HSE06 on r2SCAN geometries predicts that an O atom (bonded to 1 Ga and 2 Zn; 3.49 Å from the defect) at an O vacancy (charge +2; the missing O was bonded to 2 Ga and 1 Zn; nearest metals Ga at 3.0 Å, Zn at 3.0 Å, Ga at 3.0 Å, Ga at 3.0 Å and Ga at 3.7 Å) in amorphous gallium zinc oxide with an atomic Ga:Zn ratio of 1:1 (remark: such values missed their lab check; a learned potential made the glass; includes a lasting rearrangement of the glass) has a quadrupole coupling C_Q of ¹⁷O of 5.76 MHz. r2SCAN predicts that Pd on Cd's site in zinc-blende CdTe (space group F-43m) (net spin 3 μB at charge +1 and 2 μB at charge 0) has a mass-weighted displacement ΔQ between the charge states (+1/0) of 4.86 amu^½ Å and a largest displacement of an atom between the charge states (+1/0) of 0.16 Å. RPBE-D3//r2SCAN+rVV10 predicts that O<sub>3</sub> on a GaAs(110) slab terminated by one OH per top Ga atom and one H per top As atom (coverage 0.74 × 10¹⁴ cm⁻², molecular state) (remark: not checked against measurements; the surface is metastable, as it has a lower form; at best metastable, as a reacted form is lower in r2SCAN+rVV10; a bond of the surface opens) has an adsorption energy (negative if bound) of -1.38 eV. PBE0-D3(BJ)/SMD//B3LYP-D4 predicts that the aqueous cleavage of the Si-Ge bond of SiH-Ge at a corner of a ten-atom cage cut from silicon and capped with H, as on a (111) face, with Si elsewhere (a cluster model of SiGe) by F⁻ (3 added explicit waters, c(etchant) = 1 mol/L, along the associative path) (remark: this method missed its lab check) has a Gibbs energy of the reactant complex relative to the separated reactants (25 °C) of 31.0 kJ/mol, a Gibbs energy of the first transition state relative to the separated reactants (Si-F forms, 25 °C) of 59.4 kJ/mol, a Gibbs energy of the first intermediate relative to the separated reactants (adduct, 25 °C) of 49.0 kJ/mol, a Gibbs energy of the second intermediate relative to the separated reactants (with the bond broken and a new group on the center, 25 °C) of 75.6 kJ/mol, a Gibbs energy of the third intermediate relative to the separated reactants (with the bond broken and a new group on the center, 25 °C) of 93.8 kJ/mol and a Gibbs energy of the fourth transition state relative to the separated reactants (H transfer, 25 °C) of 106.5 kJ/mol. r2SCAN+rVV10 gives a surface P atom (bonded to 3 In, and to In of the adsorbate; 0.1 Å below the adsorbate-free surface's top heavy atom) beside reacted InMe3 (split into C2H6In (on In and P) and CH3 (on P)) on clean (110) surface of InP (adsorbed at an areal density of 0.68/nm²) (remark: other products may be lower) a shortest bond length P-In of 2.51 Å, a longest bond length P-In of 2.59 Å and a bond length P-In (to the adsorbate) of 2.78 Å. r2SCAN+rVV10 gives (η⁵-C5H5)Co(CO)2 on bare Ti(0001) (coverage 0.84 × 10¹⁴ cm⁻², molecular state) (remark: partly dissociated, with a bond stretched by over 18%; may include a change of the slab's magnetic state; the slab's magnetism is unchecked; the slab's magnetism is probably much exaggerated) a work function change on adsorption of -0.32 eV and a magnitude of the adsorbate's Hirshfeld spin moment of 1.79 μB. RPBE on r2SCAN geometries predicts that a Fe dopant on a N site in WN (space group Pm-3m, no. 221) (chemical-potential range limited by precipitation of the pure elements or by vacancies forming spontaneously, without other compounds as competing phases) (remark: not checked against measurements) has a solution energy (W-rich, Fe from bulk Fe) of 1.67 eV and a solution energy (N-rich, Fe from bulk Fe) of 2.15 eV. ωB97M-V/C-PCM//B3LYP-D4 gives the breaking of the Si-N bond in a cluster model of SiBN, SiF<sub>3</sub>-NHBH<sub>2</sub>, on reaction with OH⁻ in the aqueous phase (3 added explicit waters, c(etchant) = 1 mol/L, along the associative path) (remark: this method missed its lab check; the change with temperature is unreliable; ωB97M-V's Si-N barriers are far below those from measured etch rates) a log10 of the Eyring rate per bond in s⁻¹ (80 °C, 1 mol/L of etchant) of -1.9. optB88-vdW//rev-vdW-DF2 predicts that MoI<sub>4</sub>* dissociation to MoI<sub>3</sub>* + I* on the (110) face of Si-terminated Mo<sub>3</sub>Si carrying 7.4 CH<sub>3</sub> per nm² (1.35 nm² surface supercell) (remark: the same calculation in rev-vdW-DF2 missed its lab check on clean surfaces' barriers; the layer has a lower arrangement that the search missed; the layer rearranges into a higher form than its reference, and a lower one may exist; only an estimate, as no saddle converged) has an activation barrier from the adsorbed reactant of 0.70 eV. LDA gives polar Pca2₁ HfO<sub>2</sub> containing Er on 6.25% of cation sites together with compensating O-site vacancies on 1.56% of O sites ((111) thin film, in-plane biaxial strain 0%, one Hf<sub>30</sub>Er<sub>2</sub>O<sub>63</sub> quasirandom supercell, homogeneous ferroelectric switching along the Pbcm path in which O²⁻ penetrates the cation planes) (remark: not checked against measurements) a switching barrier of 164.9 meV per formula unit, an energy of the reversed state relative to the start, with the dopants left in place of 2.6 meV per formula unit and a spontaneous polarization (half the charge switched along c) of 66.9 μC/cm². RPBE//rev-vdW-DF2 gives the reaction CHCHCCHO* → CHCHCCH* + O* on Ir(100) (remark: not checked against measurements) a reaction energy (each species adsorbed separately) of -0.04 eV. PBEsol ΔSCF on r2SCAN+rVV10 geometries gives a C atom (bonded to O and Mo, and to O of the surface) of intact adsorbed Mo(CO)6 on bare β-Ga2O3(010) (coverage 0.73 per nm²) (remark: its lab check passed, but had no case like this; the surface is metastable, as it has a lower form; less sure, as electrons probably drifted into a level that the hole pulls down) a core-level C 1s binding energy (from the vacuum level of the adsorbate-free surface, calibrated to one measured line) of 293.78 eV. r2SCAN gives vacancy-mediated Cd diffusion in Mo<sub>2</sub>C (space group Pbcn, no. 60) (replacing molybdenum, paired with a molybdenum vacancy, with a < c < b) a Bader charge of Cd (in the lowest state) of 0.52 e, a magnetic moment of Cd (in the lowest state) of 0 μB, a relaxation volume (in the lowest state) of -1.3 Å³, a shortest Cd-C distance (in the lowest state) of 2.39 Å and a shortest Cd-Mo distance (in the lowest state) of 2.73 Å. RPBE//rev-vdW-DF2 gives the reaction WF6(g) + 3 chd(g) → W(s) + 3 C6H6(g) + 6 HF(g) (chd: 1,3-cyclohexadiene) (remark: this method missed its lab check, putting depositions too far uphill) an electronic reaction energy of 1.69 eV, a reaction free energy with each gas at 1 bar (200 °C) of -1.72 eV, a reaction free energy with each gas at 1 bar (300 °C) of -2.38 eV and a reaction free energy with each gas at 1 bar (400 °C) of -3.05 eV. ωB97M-V/SMD//B3LYP-D4 gives the breaking of the Si-N bond by F⁻(aq) in silicon nitride modeled as the cluster Si(NH<sub>2</sub>)<sub>2</sub>(OH)-NHSiH<sub>3</sub> (1 explicit waters beyond the reactants, c(etchant) = 1 mol/L, associative) (remark: this method missed its lab check; with so few waters the separated reactants lie too high, so the etchant seems too reactive) an electronic energy of the product complex relative to the separated reactants of -57.4 kJ/mol. r2SCAN gives a regular O atom (as a self-trapping site) near the interface of amorphous Al2O3 on amorphous InGaZn4O7 (1.8 Å into the amorphous Al2O3 from interface 1, at a site bonded to 2 Al, Fermi level at the VBM of amorphous InGaZn4O7) (remark: one site in one model; not checked against measurements) a formation energy from the neutral site as built (charge 0) of 0.00 eV.